DFT results

At the r2SCAN+rVV10 level, orthorhombic VAg3Se2S2 (Cmm2) shows an elastic constant (C11) of 34.0 GPa, an elastic constant (C12) of 26.3 GPa, an elastic constant (C13) of 12.4 GPa, an elastic constant (C22) of 41.2 GPa, an elastic constant (C23) of 15.1 GPa and an elastic constant (C33) of 48.6 GPa. At the DFT (r2SCAN) level, cubic BiPd2Ca (Fm-3m) shows a shear modulus of 23.4 GPa, a Young's modulus of 64.2 GPa, a Poisson ratio of 0.37, a density of 9.43 g/cm³, a hydrostatic bulk modulus of 84.7 GPa and a universal anisotropy index of 0.78. At the DFT (r2SCAN) level, rhombohedral Ga2Au2Ni3 (R-3m) shows an interband ε2 (3 eV) of 12 and an interband ε2 (5 eV) of 7.2. According to DFT (r2SCAN), cubic Sn12InPt4 (Im-3) has a bulk modulus of 81 GPa.